When the 1:1:1 Br/Cl/NC-terminated Si(111) surface (ε = +2%) is calculated with PBEsol (remark: counted from the hydrogen-terminated face), the added surface stress is -0.178 N/m. When Tl3AlSe4 in I-42m is calculated with r2SCAN+rVV10, the formation energy is -0.62 eV per atom. We ran r²SCAN on TaRuP in Pnma and found that its magnetic moment is 0.00 μB per atom. When CoSbS (cobalt antimony sulfide) in P21/c is calculated with r2SCAN+rVV10, the density is 7.00 g/cm³, the energy above competing phases is 16 meV/atom, the cohesive energy is 4.01 eV/atom and the states at Fermi level is 0.05 per eV per atom. As measured, CoSbS (paracostibite, Pbca) has a density of 6.97 g/cm³ (calculated from X-ray cell). We ran r2SCAN+rVV10 on LaF3 in P-3c1 and found that its density is 6.02 g/cm³, its energy above competing phases is -906 meV/atom and its cohesive energy is 6.28 eV/atom. In the lab, it shows a density of 5.93 g/cm³ and a cohesive energy of 6.13 eV per atom (heats of formation). We ran r²SCAN on TlV6S8 in P-3 (spin-restricted) and found that its formation energy is -1.11 eV per atom. When KCuSc2S4 in R3m is calculated with r²SCAN, the volume is 20.5 Å³ per atom. When ThRh2Ge2 in I4/mmm is calculated with r2SCAN+rVV10, the volume is 17.9 Å³ per atom. When KNO2 (potassium nitrite) in P21/c is calculated with r²SCAN, the magnetic moment is 0.00 μB per atom. When Pt/Ir(111) at 150 °C is calculated with RPBE, the lowest exchange energy with the second layer is 0.62 eV. When orthorhombic MnFeP in Pnma is calculated with PBE, the density is 6.98 g/cm³, the energy above competing phases is -27 meV/atom, the cohesive energy is 4.66 eV/atom and the states at Fermi level is 0.87 per eV per atom. When Lu2ThZrSb2 in C2/m is calculated with r2SCAN+rVV10, the density is 9.62 g/cm³, the cohesive energy is 5.29 eV/atom and the states at Fermi level is 0.476 per eV per atom. We ran HSE06 on CsCaHfF7 in Imma and found that its calculated least direct gap is 7.70 eV. We ran r²SCAN on LuNi2Ga in Fm-3m and found that its volume is 14.5 Å³ per atom. We ran r²SCAN on TiPtH in P4/nmm and found that its density is 11.93 g/cm³, its cohesive energy is 4.93 eV/atom and its states at Fermi level is 0.412 per eV per atom. We ran HSE06 on CuScTe2 in I-42d and found that its calculated band gap is 1.84 eV.